{"formula": "MgCd4Se2Te3", "sg": "Cm", "case": "(010) surface, 6.7 Å film", "xc": "DFT (PBEsol)", "electron affinity [eV]": 3.8}
{"formula": "Rb2TiBr4I2", "sg": "C2/m", "case": "(010) surface, 15.0 Å film", "xc": "hybrid DFT (HSE06)", "electron affinity [eV]": 4.4}
{"formula": "monoclinic CsAgTeS3", "sg": "P2_1/c", "case": "(001) slab, 8.2 Å film", "xc": "HISS+SOC", "electron affinity [eV]": 2.5}
{"formula": "monoclinic Sn2Zr3Se8", "sg": "C2/m", "case": "(110) slab, 20.0 Å film", "xc": "r2SCAN-L", "electron affinity [eV]": 4.4}
{"formula": "tetragonal YAgSe2", "sg": "P-42_1m", "case": "(001) slab, 8.6 Å film", "xc": "DFT (r2SCAN)", "electron affinity [eV]": 3.4}
{"formula": "hexagonal Ga2AlSb3", "sg": "P6_3mc", "case": "(10-10) slab, 11.2 Å film", "xc": "TM", "electron affinity [eV]": 4.0}
{"formula": "orthorhombic Sr2PtH6", "sg": "Cmce", "case": "(110) slab, 7.7 Å film", "xc": "hybrid DFT (HSE06)", "electron affinity [eV]": 1.6}
{"formula": "Pb4CdS3Se2", "sg": "R3m", "case": "(11-20) surface, 4.2 Å film", "xc": "HISS", "electron affinity [eV]": 2.9}
{"formula": "tetragonal Cs4CrTe4", "sg": "I-42m", "case": "(110) slab, 10.6 Å film", "xc": "DFT (r2SCAN)", "electron affinity [eV]": 3.0}
{"formula": "NaPbIrH6", "sg": "F-43m", "case": "(110) surface, 10.4 Å film", "xc": "HISS", "electron affinity [eV]": 2.4}
{"formula": "trigonal Al4P3As", "sg": "P3m1", "case": "(11-20) slab, 9.7 Å film", "xc": "DFT (r2SCAN)", "electron affinity [eV]": 3.7}
{"formula": "monoclinic ZrTiTe3", "sg": "P2_1/m", "case": "(010) slab, 7.6 Å film", "xc": "r2SCAN+SOC", "electron affinity [eV]": 4.6}